Calculated properties

When K3Tl3OsO8 [C2/m] is calculated with DFT (r2SCAN), the effective mass of electrons is 1.80 m₀. We ran DFT (r2SCAN) on KO8PrS2 [P-1] and found that its effective mass of electrons is 5.10 m₀. We ran DFT (r2SCAN) on Cu2HfTe2Se [C2/m] and found that its effective mass of electrons is 0.83 m₀. We ran r2SCAN+U on Cl6InLiV [P-31c] and found that its effective mass of electrons is 1.30 m₀. When C8F8 [I4_1/a] is calculated with r2SCAN+rVV10, the effective mass of electrons is 27.00 m₀. When C17H17NO3 [P21/m] is calculated with r2SCAN+rVV10, the effective mass of electrons is 9.60 m₀. We ran r2SCAN+rVV10 on C10H10Br2Cl6N2Sn [P2_1/c] and found that its effective mass of electrons is 2.20 m₀. When Al2Cl8KTl [R-3] is calculated with r2SCAN+rVV10, the effective mass of electrons is 3.00 m₀. We ran r2SCAN+rVV10 on Mg3SnSe4 [I-42m] and found that its effective mass of electrons is 0.58 m₀. When C18H22Br4Hg2S2 [P-1] is calculated with r2SCAN+rVV10, the effective mass of electrons is 6.20 m₀. We ran DFT (r2SCAN) on CuPuSnS3 [P21/m] and found that its effective mass of electrons is 3.20 m₀. We ran DFT (r2SCAN) on LaAgCu2F8 [I-4] and found that its effective mass of electrons is 8.40 m₀. When IrNb2RhSn2 [Pm] is calculated with DFT (r2SCAN), the effective mass of electrons is 0.27 m₀. We ran r2SCAN+rVV10 on Cl6RbTl2Y [R3] and found that its effective mass of electrons is 1.10 m₀. When K3ScP2 [Ibam] is calculated with r2SCAN+rVV10, the effective mass of electrons is 0.66 m₀. When Cd2Mg2SeTe3 [C2] is calculated with r2SCAN+rVV10, the effective mass of electrons is 0.17 m₀. When NaW6CCl18 [P1] is calculated with r2SCAN+U+rVV10, the effective mass of electrons is 17.00 m₀. We ran DFT (r2SCAN) on Ba2P2O7 [P1] and found that its effective mass of electrons is 0.95 m₀. When BaCl6RbY [P-31c] is calculated with r2SCAN+rVV10, the effective mass of electrons is 3.80 m₀. We ran DFT (r2SCAN) on S3SnSr [Pnma] and found that its effective mass of electrons is 0.66 m₀. When K3Te6U2V [C2/m] is calculated with r2SCAN+rVV10, the effective mass of electrons is 4.60 m₀. We ran DFT (r2SCAN) on Cd3MgO4 [Pmmm] and found that its effective mass of electrons is 0.20 m₀. We ran r2SCAN+U on Fe3H6O14RbSe2 [R-3m] and found that its effective mass of electrons is 7.20 m₀. We ran r2SCAN+rVV10 on C10H14N3O8P [P-1] and found that its effective mass of electrons is 43.00 m₀.